Calculated properties

## tetradymite Bi$_2$Te$_2$S
HSE06+SOC results
m$_e$*: 0.11 mₑ

## C$_{10}$H$_{17}$N$_5$O$_5$ in P2$_1$
r²SCAN+rVV10 results
mean Bader basin volume V$_{Bader}$ of C: 7.5 Å^3
mean Bader basin volume V$_{Bader}$ of H: 4.4 Å^3
mean Bader basin volume V$_{Bader}$ of O: 18.2 Å^3
mean Bader basin volume V$_{Bader}$ of N: 13.9 Å^3

## C$_{19}$H$_{13}$ClN$_2$O$_2$ in P$\bar{1}$
r²SCAN+rVV10 shifted to the HSE06 gap results
computed absorption onset energy minus bandgap: 0.06 eV
lowest photon energy with direct absorption coefficient α$_{dir}$ ≥ 10 μm⁻¹: 3.93 eV
direct absorption coefficient at 589 nm: 0.00 per μm
ideal PCE at 0.5 μm absorber thickness (direct transitions only): 11.0 %

## Zr-Mn-Ga compound Zr$_3$MnGa$_3$ in C2/m
r²SCAN results
number of 4p electrons per gallium atom in filled states: 2.5
DOS-weighted average of E − E$_F$ over occupied Ga 4p states: -2.35 eV

## YVF$_5$ (yttrium vanadium fluoride) in C2/c
r²SCAN+U results
minimum V–F interatomic distance: 2.04 Å
minimum Y–F interatomic distance: 2.12 Å

## SrCo$_2$(AsO$_4$)$_2$ in P$\bar{1}$
r²SCAN+U results
Pugh's ratio B/G: 2.06
longitudinal elastic wave velocity (v$_l$): 5.01 km s⁻¹
transverse sound velocity: 2.72 km s⁻¹
Debye sound velocity v$_D$: 3.03 km s⁻¹
Debye temperature (Θ$_D$): 386 K
κ$_{ph}$,min: 1.1 W/(m·K)

## BaF$_3$ (barium fluoride) in Pmmn
HSE06 results
computed bandgap energy: 3.76 eV

## Mn-Rh-Zn compound MnRhZn in Cm
r²SCAN results
partial DOS of Mn 3d states at E$_F$ per eV and Mn atom: 0.26
partial DOS of Rh 4d states at E$_F$ per eV and Rh atom: 0.38
partial DOS of Zn 3d states at E$_F$ per eV and Zn atom: 0.008

## Li$_4$MoBr$_6$F in F$\bar{4}$3m
r²SCAN+U+rVV10 results
mean Bader basin volume V$_{Bader}$ of Li: 3.7 Å^3
mean Bader basin volume V$_{Bader}$ of Mo: 15.2 Å^3
mean Bader basin volume V$_{Bader}$ of Br: 39.4 Å^3
mean Bader basin volume V$_{Bader}$ of F: 20.3 Å^3

## Sr4PdAg in C2/c
r²SCAN results
minimum Sr–Pd interatomic distance: 3.12 Å
minimum Sr–Ag interatomic distance: 3.27 Å

## Sc-Nb-Ru compound ScNb$_4$Ru$_5$ in P4/mmm
r²SCAN results
net spin moment: 0.12 μB/atom

## V-Pd-Au compound VPd$_2$Au$_2$ in I4/mmm
r²SCAN results
V$_{zz}$(V): 2.72 ×10²¹ V/m²
EFG asymmetry parameter η at the V site: 0.64
absolute value of the nuclear quadrupole coupling constant of vanadium: 3.41 MHz
highest NQR transition frequency for V: 0.700 MHz
V$_{zz}$(Pd): -1.64 ×10²¹ V/m²
EFG asymmetry parameter η at the Pd site: 0.74